First-principles data

When La/Al co-doped CaTiO3 perovskite (2 La replacing Ca and 2 Al replacing Ti per 8 f.u.) (one quasi-random cell, stress-free) is calculated with r2SCAN+rVV10 (remark: not checked against measurements; the perovskite cell's tilts and polarity may come from its cation order), the energy measured from the phase-separated perovskites 0.75 CaTiO3 + 0.25 LaAlO3 is 55.7 meV per formula unit.